Simulation summary

BaSrHfS4 (P21/m) | PET-MAD-S 1.6 (machine-learned potential) (remark: without LO-TO splitting) | highest phonon wavenumber at q = 0 (without LO–TO splitting): 410 cm^-1
SnC (P63mc), +1.6% uniaxial strain along [11-20] | DFT-r2SCAN | calculated band gap: 0.97 eV
intermetallic Hf2CrZn (P4/mmm), on the lattice of Ti2CrZn | DFT-r2SCAN | electronic density of states near the Fermi level (within about 0.2 eV): 0.852 states/eV per atom | mean Fermi velocity ⟨vF⟩: 3.577 10⁵ m/s | GH: 70.03 GPa | Hill-averaged Young's modulus: 191.2 GPa | elastic constant C11: 342.0 GPa | elastic constant C12: 203.0 GPa
zirconium titanium oxide Zr3TiO8 (Cmmm) | BEEF-vdW | formation enthalpy: -3.34 eV atom⁻¹